Computed values

Compound  Case  Theory  Remark  Result
In_3 on NH-terminated TiN(111), NH filling every site of the next N layer  most stable structure that is 3D or stands on the surface  r2SCAN+rVV10  an idealized termination  closest In···In contact within the cluster 3.06 angstrom; closest contact with a surface N atom 2.27 angstrom; net atomic charge summed over the cluster, Bader method 1.47 e; Hirshfeld-partitioned net spin moment on the supported cluster 0.5 Bohr magnetons; E_adh (vs. isolated cluster at its as-adsorbed geometry, positive if bound) 2.10 eV
In_3 on a bare (110)-oriented rutile TiO2 substrate  lowest-energy structure lying parallel to the surface  r2SCAN+rVV10  depends on the slab's thickness  closest In···In contact within the cluster 3.89 angstrom; closest contact with a surface O atom 2.30 angstrom; net atomic charge summed over the cluster, Bader method 2.29 e; Hirshfeld-partitioned net spin moment on the supported cluster 0.0 Bohr magnetons; E_adh (vs. isolated cluster at its as-adsorbed geometry, positive if bound) 5.62 eV
6-atom In cluster on clean TiSi2(001) in the C54 structure  most stable structure that is 3D or stands on the surface  r2SCAN+rVV10  the thin slab distorts; the surface is metastable, as it has a lower form  closest In···In contact within the cluster 2.90 angstrom; closest contact with a surface Si atom 2.75 angstrom; net atomic charge summed over the cluster, Bader method -0.09 e; Hirshfeld-partitioned net spin moment on the supported cluster 0.0 Bohr magnetons; E_adh (vs. isolated cluster at its as-adsorbed geometry, positive if bound) 8.63 eV